DFT results

- monoclinic CsCdInS<sub>3</sub> (C2/c), Na at the Cd position (Na<sub>Cd</sub>): the study of a defect (r2SCAN+rVV10, against HSE06's band edges) defect formation energy (DFE) with E<sub>F</sub> at the center of the band gap, under defect-favoring growth conditions 0.63 eV
- hexagonal BaPtZn (P6<sub>3</sub>/mmc): r2SCAN meta-GGA ρ<sub>calc</sub> 8.45 g/cm3, formation energy with respect to competing phases -40 meV/atom, E<sub>coh</sub> per atom 3.79 eV atom⁻¹, DOS at the Fermi level 0.38 per eV per atom
- monoclinic CaBi<sub>4</sub>O<sub>9</sub> (P2/c), (111) face: r2SCAN meta-GGA E<sub>vac</sub> − E<sub>VBM</sub> 6.6 eV
- AgCr2F7 (P-1): r2SCAN meta-GGA largest atom-resolved magnetic moment 2.38 Bohr magnetons, saturation magnetization 0.00 T, energy gain of the FM state over the most stable alternative spin configuration -10 meV per magnetic atom
- TcSn30TlSe32 (No. 1): r2SCAN+rVV10 ρ<sub>calc</sub> 6.13 g/cm3, formation energy with respect to competing phases 37 meV/atom, E<sub>coh</sub> per atom 3.56 eV atom⁻¹, DOS at the Fermi level 0.00 per eV per atom
- monoclinic Co<sub>2</sub>Ge<sub>3</sub>Te (P2<sub>1</sub>/c): r2SCAN meta-GGA rigidity modulus 67 GPa, tensile modulus 164 GPa
- monoclinic CdIn<sub>2</sub>GeN<sub>4</sub> (Pc): r2SCAN meta-GGA average volume per atom 14 Å^3/atom
- tetragonal Li<sub>4</sub>Ho<sub>5</sub>Ni<sub>4</sub>Ge<sub>6</sub> (P4/mbm), face: (0 0 1): r2SCAN, with faces that a learned potential relaxed and DFT didn't 5 nm particle formation energy from slabs optimized with a machine learning potential rather than DFT -0.419 eV atom⁻¹
- tetragonal MgAu<sub>2</sub>SiTe<sub>4</sub> (I-42m): r2SCAN+rVV10 formation energy -0.2 eV atom⁻¹
- monoclinic Cs<sub>2</sub>BeSiTe<sub>2</sub>Se<sub>2</sub> (C2): G0W0 with spin-orbit coupling computed E<sub>gap</sub> 3.6 eV
- monoclinic Lu<sub>2</sub>TeSI<sub>2</sub> (P2<sub>1</sub>/m): HSE06 hybrid DFT computed smallest valence-to-conduction band separation at the same k-point 2.45 eV, ρ<sub>calc</sub> 5.28 g/cm3
- cubic CaMn<sub>3</sub>O<sub>4</sub> (Pm-3m): r2SCAN+U rigidity modulus 77 GPa, tensile modulus 197 GPa
- triclinic Al(SO<sub>4</sub>)F (P-1): r2SCAN meta-GGA formation energy -2.4 eV atom⁻¹
- trigonal KFeMo<sub>2</sub>O<sub>8</sub> (P-3m1): r2SCAN+U total magnetic moment per atom 0.0 μ_B/atom
- MgZn2N2 (P-3m1): HSE06 hybrid DFT computed E<sub>gap</sub> 1.4 eV
- Fe6Ga2B (P-62m), (11-20) surface: r2SCAN meta-GGA surface energy 2.0 J/m2